Computed values

the reaction CH₂CHCH₂* + O* → CH₂CCH₂* + OH* on the Mo(111) surface was studied in r2SCAN+rVV10//rev-vdW-DF2 (remark: not checked against measurements), where its reaction energy with each species adsorbed separately equals 0.52 eV.